Simulation summary

Within DFT-HSE06, cubic BaNbO3 (P = 2 GPa) is found to have a calculated band gap of 0.0 eV.
GeI2 (germanium diiodide) (P63mc, hexagonal) was studied in MS2, where its hole mass (harmonic mean over directions) equals 1.424 m_e.
Within DFT-r2SCAN, AgPtCu2 (P2/c, monoclinic) is found to have a volume of 14 Å³/atom.
Within DFT-HSE06, ordered Fe3Al0.5Ga0.5Si2 (P6/mmm, hexagonal) is found to have a density of states within about 0.4 eV of the Fermi level of 0.243 states/eV per atom, a spin polarisation near the Fermi level of -24.26 % and a largest spin moment on one atom of 2.502 μB.